Simulation summary

- In3GaAl2Sb6 in P3m1, neutral indium monovacancy (site 1 of 3), 36-atom cell: DFT (r2SCAN) (remark: doubtful: the moment doesn't fit the electron count, so bands are partly filled on this k-mesh) calculated E_LUMO − E_HOMO 0.000 eV